Crystal & Space group & Functional & Atomic volume [Å³ per atom] \\
\hline
CsAuGeS4 & P4_2/mnm, No. 136 & r²SCAN & 34.7 \\